Simulation summary

Task: estimate the HSE06 result for Pb7Se3Te4 (R-3m) (+1.6% axial strain along [0001] at fixed cross-section).
Answer: theoretical minimum direct band gap 1.075 eV

Q: What does r2SCAN give for ZnSiN2 (zinc silicon nitride) (R3m) (cell parameters taken from ZnGeN2)?
A: The theoretical minimum direct band gap is 0.664 eV.